* Nb₆Ga₃N₂ in No. 193, partner: Zn(0001), face: (0 0 1): DFT (PBEsol) DFT-PBEsol W_adh for the interface with Zn(0001) 3.15 J m⁻², wetting ratio Wad/2γ with Zn(0001) (PBEsol) 3.26